Simulation summary

Within DFT (r2SCAN), the 84 O atoms in amorphous In-Zn oxide (In:Zn = 1:2) (defect-free, quenched sample 5) (remark: not checked against measurements; a learned potential made the glass) is found to have a standard deviation over atoms of the initial-state O 1s shift of 0.32 eV, a lowest initial-state O 1s binding-energy shift (relative to their mean) of -1.06 eV and a highest initial-state O 1s binding-energy shift (relative to their mean) of 0.74 eV.
Within DFT (r2SCAN), the 84 O atoms in amorphous Ga-Zn oxide (Ga:Zn = 1:2) (defect-free, quenched sample 4) (remark: not checked against measurements; a learned potential made the glass) is found to have a standard deviation over atoms of the initial-state O 1s shift of 0.30 eV, a lowest initial-state O 1s binding-energy shift (relative to their mean) of -0.69 eV and a highest initial-state O 1s binding-energy shift (relative to their mean) of 0.81 eV.